DFT results

| Compound | Symmetry | System | Functional | Remark | Result |
|---|---|---|---|---|---|
| BaAuP | P63/mmc | Sn substituting for P, 25% Sn | r²SCAN+SOC | - | D(E) averaged from about 0.4 eV below to about 0.4 eV above EF 0.242 states/eV per atom |
| TiCoNiCu | P4mm | (110) surface, 8.4 Å film | DFT-PBEsol | - | D(E) averaged from about 0.2 eV below to about 0.2 eV above EF 0.819 states/eV per atom; near-EF spin polarization -25.05 %; maximum atom-resolved spin moment 0.510 μ_B |
| Tl₂ZnSiTe₄ (100) surface | I4̄2m | 16.7 Å thick film | vdW-DF2 | - | theoretical band gap 0.7 eV |
| SrSbO₂Cl | Cmcm | - | HSE12 | - | theoretical band gap 4.5 eV |
| Zr₂PtSi₂ | P4/mbm | - | DFT-PBEsol | without LO-TO splitting | top zone-centre optical mode 448 cm-1 |
| Pt7Ag2 | P-31m | - | DFT-PBEsol | - | V/N 15 Å³/atom |
| TaPd3 | Pmmn | (100) surface, 9.1 Å film | DFT-r2SCAN | - | D(E) averaged from about 0.2 eV below to about 0.2 eV above EF 0.666 states/eV per atom |
| Sr2PdAg | Fm-3m | (110) surface, 10.6 Å film | HISS | - | D(E) averaged from about 0.2 eV below to about 0.2 eV above EF 0.407 states/eV per atom |
| monoclinic indium vanadate | C2/m | Zr incorporated on the vanadium sublattice (Zr(V)) (site 1 of 2), substitution level 1/4 | DFT-PBEsol | doubtful: it relaxed to a cell whose proportions differ from the given one's by over 8% | substitution energy E_sub 0.3 eV |
| CsCo2P2 | I4/mmm | (101) surface, 14.1 Å film | DFT-PBEsol | - | D(E) averaged from about 0.2 eV below to about 0.2 eV above EF 0.426 states/eV per atom; near-EF spin polarization -6.18 %; maximum atom-resolved spin moment 0.521 μ_B |
| gamma-LiFeO2 | I41/amd | - | DFT-r2SCAN | - | V/N 9 Å³/atom |
| Y₅Ru₄Ni (110) surface | P4/mmm | 7.1 Å thick film | DFT-PBEsol | - | work function 3.8 eV |
| CoAlCl₆ | C2 | free-standing 2D crystal, 1L | r²SCAN+rVV10 | - | ionisation energy 7.5 eV |
| ScCuOS (101) surface | P4/nmm | 16.5 Å thick film | DFT-PBEsol | - | avg. NN distance rNN 2.122 angstrom; separation of the film's two opposite outermost atomic planes 17.37 angstrom; min. internuclear distance 1.977 angstrom |
| MgSe₂ | C2/m | - | MACE-MPA-0 (machine-learned potential) | - | ΔEf -0.7 eV atom⁻¹ |
| Co₇NiCu₄ | P3m1 | - | DFT (LDA) | - | D(E) averaged from about 0.4 eV below to about 0.4 eV above EF 0.955 states/eV per atom; near-EF spin polarization -23.73 %; maximum atom-resolved spin moment 1.492 μ_B |
| Y₂ZnAl | P4/mmm | - | HSE12+SOC | - | theoretical band gap 0.0 eV |
| NbW (001) surface | P4/nmm | 19.4 Å thick film | r²SCAN+SOC | - | D(E) averaged from about 0.2 eV below to about 0.2 eV above EF 0.883 states/eV per atom |
| In7P5Sb2 | P1 | neutral P-on-Sb antisite (site 1 of 2), 28-atom cell, from the pure elements | PBEsol+D3 | doubtful: it includes the strain energy of another functional's geometry | formation enthalpy -0.2 eV |
| ordered Pb₄Se₂.₅S₀.₅ | C2/m | - | DFT-PBEsol | - | theoretical density 8.723 g cm⁻³; avg. NN distance rNN 2.962 angstrom; lattice parameter along the a axis 27.75 angstrom; b-axis lattice constant 4.074 angstrom; lattice constant c 7.045 angstrom; angle β between the conventional lattice vectors a and c 94.86 deg |
| niobium subcarbide (Nb₂C) | P3̄m1 | Y incorporated on the Nb sublattice (Y(Nb)), substitution level 1/18 | DFT (LDA) | - | D(E) averaged from about 0.4 eV below to about 0.4 eV above EF 0.589 states/eV per atom |
| AlSnS₂ | R3̄m | neutral S vacancy (V(S)), 28-atom supercell | HLE17 | - | D(E) averaged from about 0.4 eV below to about 0.4 eV above EF 0.121 states/eV per atom |
| HfZrAg | I4mm | - | DFT-r2SCAN | - | ΔEf -0.1 eV atom⁻¹ |
| Sr2RhZn | R3m | (11-20) surface, 4.3 Å film | MACE-MPA-0 (machine-learned potential) | - | surface energy σ 0.5 J/m2 |
| Mg2WRh3 | P4/mmm | Zn substituting for Mg, 1 in 8 | optB88-vdW | doubtful: it includes the strain energy of another functional's geometry | substitution energy E_sub 0.0 eV |
| ordered Hf₂Se₀.₅S₀.₅ | P6̄m2 | N incorporated on the S sublattice (N(S)), substitution level 1/4 | DFT-PBEsol | - | D(E) averaged from about 0.4 eV below to about 0.4 eV above EF 0.400 states/eV per atom |
| Y₃NiIn₂Ga₃ (101̄0) surface | P6̄2m | 6.1 Å thick film | HISS | doubtful: it includes the strain energy of another functional's geometry | surface energy σ 1.1 J/m2 |
| Co12Al11CdSi6 | P31m | - | DFT-r2SCAN | - | lattice parameter along the a axis 6.705 angstrom; lattice constant c 9.918 angstrom |
| Fe4CoNi3Pt4 | Imm2 | - | DFT-PBEsol | - | ΔEf -0.1 eV atom⁻¹ |
| MgTa₂Se₂S₂ | Pnnm | - | SOGGA | - | transverse sound velocity vt of the polycrystalline aggregate 2.668 km s⁻¹; elastic-constant Debye temperature TD 331.7 K |
| V₄Rh₄Co | I4/mmm | Au incorporated on the Rh sublattice (Au(Rh)), substitution level 1/12 | DFT-PBEsol | - | substitution energy E_sub 1.0 eV |
| YBiO3 | R-3 | (0001) surface, 9.8 Å film | rSCAN | doubtful: it includes the strain energy of another functional's geometry | surface energy σ 0.9 J/m2 |